Q: What does r2SCAN give for the In-H pair (In_{Ga}–H_{i}) in alpha-gallium nitride (in the q = +1 charge state) (remark: such values missed their lab check, which had only other elements)?
A: The initial-state chemical shift of the Ga 2p binding energy with respect to the defect-free host, averaged over 2 atoms located 2.2 Å from the center of the defect is 0.77 eV, the initial-state Ga 2p core-level shift ΔEB with respect to the perfect crystal for the atom at 2.3 Å from the defect centre is 0.72 eV and the initial-state chemical shift of the Ga 2p binding energy with respect to the defect-free host, averaged over 3 atoms located 4.0 Å from the center of the defect is 0.38 eV.

Q: What does r2SCAN give for Ga-site Hg (Hg_{Ga}) in β-gallium oxide (Ga site (6 × O, 1.94–2.07 Å), q = -1) (remark: such values missed their lab check, which had only other elements)?
A: The initial-state chemical shift of the Ga 2p binding energy with respect to the defect-free host, averaged over 2 atoms located 3.1 Å from the center of the defect is -0.50 eV, the initial-state chemical shift of the Ga 2p binding energy with respect to the defect-free host, averaged over 2 atoms located 3.2 Å from the center of the defect is -0.30 eV, the mean Ga 2p BE shift vs. defect-free bulk in the initial-state approximation (2 atoms 3.3 Å from the defect centre, lower-valued of 2 groups at this distance) is -0.45 eV, the initial-state chemical shift of the gallium 2p binding energy, referenced to the perfect lattice, for the atom with the higher value of 2 distinct kinds lying 3.3 Å from the centre of the defect is -0.33 eV and the initial-state Ga 2p core-level shift ΔEB with respect to the perfect crystal for the atom at 3.4 Å from the defect centre is -0.44 eV.